Calculated properties

| formula | symmetry | method | result |
|---|---|---|---|
| Cu2Au3Ge | P4/mmm | r2SCAN | mean net atomic charge of Cu from Bader analysis 0.38 e; mean net atomic charge of Au from Bader analysis -0.34 e; mean net atomic charge of Ge from Bader analysis 0.25 e |
| P2 Se3 Si1 Y6 | C2/m | r2SCAN | mean net atomic charge of Y from Bader analysis 1.78 e; mean net atomic charge of Si from Bader analysis -2.14 e; mean net atomic charge of P from Bader analysis -2.02 e; mean net atomic charge of Se from Bader analysis -1.50 e |
| Al2 V3 W3 | Pmm2 | r2SCAN | mean net atomic charge of V from Bader analysis 0.56 e; mean net atomic charge of W from Bader analysis -1.31 e; mean net atomic charge of Al from Bader analysis 1.13 e |
| La2 Pt4 Sb1 Sn3 | P4̄m2 | r2SCAN | mean net atomic charge of La from Bader analysis 1.65 e; mean net atomic charge of Pt from Bader analysis -1.28 e; mean net atomic charge of Sn from Bader analysis 0.51 e; mean net atomic charge of Sb from Bader analysis 0.30 e |
| Co1 Ni1 Si1 Ti1 | F4̄3m | r2SCAN | mean net atomic charge of Ti from Bader analysis 1.39 e; mean net atomic charge of Co from Bader analysis -0.55 e; mean net atomic charge of Ni from Bader analysis -0.60 e; mean net atomic charge of Si from Bader analysis -0.24 e |
| NaCl-type lutetium monotelluride | - | r²SCAN+rVV10 | mean net atomic charge of Lu from Bader analysis 1.58 e; mean net atomic charge of Te from Bader analysis -1.58 e |
| Rb2MnHf2Se6 | C2/m | r²SCAN+rVV10 | mean net atomic charge of Rb from Bader analysis 0.81 e; mean net atomic charge of Mn from Bader analysis 1.20 e; mean net atomic charge of Hf from Bader analysis 2.13 e; mean net atomic charge of Se from Bader analysis -1.18 e |
| O8 Pa1 Ta1 Tl2 | Cmmm | r2SCAN | mean net atomic charge of Tl from Bader analysis 1.72 e; mean net atomic charge of Pa from Bader analysis 2.99 e; mean net atomic charge of Ta from Bader analysis 3.02 e; mean net atomic charge of O from Bader analysis -1.18 e |
| IOCl | P21/c | r²SCAN+rVV10 | mean net atomic charge of I from Bader analysis 1.49 e; mean net atomic charge of Cl from Bader analysis -0.49 e; mean net atomic charge of O from Bader analysis -1.00 e |
| Ag1 Ba1 S3 Sc1 | Pnma | r2SCAN | mean net atomic charge of Ag from Bader analysis 0.25 e; mean net atomic charge of Ba from Bader analysis 1.49 e; mean net atomic charge of Sc from Bader analysis 1.88 e; mean net atomic charge of S from Bader analysis -1.21 e |
| Pd8 Rh1 V2 | C2/m | r2SCAN | mean net atomic charge of V from Bader analysis 1.23 e; mean net atomic charge of Rh from Bader analysis 0.03 e; mean net atomic charge of Pd from Bader analysis -0.31 e |
| Ag8 Al4 Sr1 | I4/mmm | r2SCAN | mean net atomic charge of Sr from Bader analysis 1.38 e; mean net atomic charge of Ag from Bader analysis -0.58 e; mean net atomic charge of Al from Bader analysis 0.81 e |
| Bi2 Mo1 Sc6 | P6̄2m | r2SCAN | mean net atomic charge of Sc from Bader analysis 1.31 e; mean net atomic charge of Mo from Bader analysis -3.86 e; mean net atomic charge of Bi from Bader analysis -2.01 e |
| Be1 Lu1 Pt2 | Cmcm | r2SCAN | mean net atomic charge of Lu from Bader analysis 1.84 e; mean net atomic charge of Pt from Bader analysis -1.70 e; mean net atomic charge of Be from Bader analysis 1.56 e |
| stibivanite (VSb₂O₅) | C2/c | r²SCAN+U | mean net atomic charge of V from Bader analysis 2.09 e; mean net atomic charge of Sb from Bader analysis 1.97 e; mean net atomic charge of O from Bader analysis -1.21 e |
| CsCl-type LuMg | - | r2SCAN | mean net atomic charge of Lu from Bader analysis 0.54 e; mean net atomic charge of Mg from Bader analysis -0.54 e |
| Pd1 Pt2 Zn1 | P2₁/m | r2SCAN | mean net atomic charge of Pd from Bader analysis -0.09 e; mean net atomic charge of Pt from Bader analysis -0.29 e; mean net atomic charge of Zn from Bader analysis 0.67 e |
| SrLa4As5 | Immm | r²SCAN+rVV10 | mean net atomic charge of Sr from Bader analysis 1.42 e; mean net atomic charge of La from Bader analysis 1.67 e; mean net atomic charge of As from Bader analysis -1.62 e |
| Na2SrBr4 | Imma | r²SCAN+rVV10 | mean net atomic charge of Na from Bader analysis 0.88 e; mean net atomic charge of Sr from Bader analysis 1.59 e; mean net atomic charge of Br from Bader analysis -0.83 e |
| O1 S2 Sr3 | C2/c | r2SCAN | mean net atomic charge of Sr from Bader analysis 1.52 e; mean net atomic charge of O from Bader analysis -1.54 e; mean net atomic charge of S from Bader analysis -1.51 e |
| molybdenum(IV) oxide (MoO₂) | Fm3̄m | r²SCAN+U | mean net atomic charge of Mo from Bader analysis 2.38 e; mean net atomic charge of O from Bader analysis -1.19 e |
| Au2 Ga1 Y1 | R3̄m | r2SCAN | mean net atomic charge of Y from Bader analysis 1.83 e; mean net atomic charge of Au from Bader analysis -1.09 e; mean net atomic charge of Ga from Bader analysis 0.34 e |
| Al10 La1 Rh2 | Cmcm | r2SCAN | mean net atomic charge of La from Bader analysis 1.24 e; mean net atomic charge of Rh from Bader analysis -4.16 e; mean net atomic charge of Al from Bader analysis 0.71 e |
| PtCu2Au | Pmmm | r2SCAN | mean net atomic charge of Pt from Bader analysis -0.46 e; mean net atomic charge of Cu from Bader analysis 0.38 e; mean net atomic charge of Au from Bader analysis -0.31 e |
| CaAgSi2 | Pnma | r2SCAN | mean net atomic charge of Ca from Bader analysis 1.41 e; mean net atomic charge of Ag from Bader analysis -0.37 e; mean net atomic charge of Si from Bader analysis -0.52 e |
| I4 O20 Tl2 U3 | P1̄ | r2SCAN | mean net atomic charge of Tl from Bader analysis 0.88 e; mean net atomic charge of U from Bader analysis 3.06 e; mean net atomic charge of I from Bader analysis 2.72 e; mean net atomic charge of O from Bader analysis -1.09 e |
| Ca2 Nb1 O6 V1 | P2₁/c | r²SCAN+U | mean net atomic charge of Ca from Bader analysis 1.60 e; mean net atomic charge of Nb from Bader analysis 2.82 e; mean net atomic charge of V from Bader analysis 1.98 e; mean net atomic charge of O from Bader analysis -1.34 e |
| AgCu2GaTe4 | I-42m | r²SCAN+rVV10 | mean net atomic charge of Ag from Bader analysis 0.11 e; mean net atomic charge of Cu from Bader analysis 0.22 e; mean net atomic charge of Ga from Bader analysis 0.64 e; mean net atomic charge of Te from Bader analysis -0.30 e |
| B1 In1 La3 | Pm3̄m | r2SCAN | mean net atomic charge of La from Bader analysis 1.20 e; mean net atomic charge of In from Bader analysis -1.87 e; mean net atomic charge of B from Bader analysis -1.72 e |
| Ni6 P1 Sn2 | P6̄2m | r2SCAN | mean net atomic charge of Ni from Bader analysis -0.03 e; mean net atomic charge of Sn from Bader analysis 0.28 e; mean net atomic charge of P from Bader analysis -0.37 e |
| MnTi(SO4)3 | R3c | r²SCAN+U | mean net atomic charge of Mn from Bader analysis 1.68 e; mean net atomic charge of Ti from Bader analysis 2.49 e; mean net atomic charge of S from Bader analysis 4.13 e; mean net atomic charge of O from Bader analysis -1.38 e |
| Nb5 Ta5 W2 | C2/m | r2SCAN | mean net atomic charge of Ta from Bader analysis 0.14 e; mean net atomic charge of Nb from Bader analysis 0.27 e; mean net atomic charge of W from Bader analysis -1.03 e |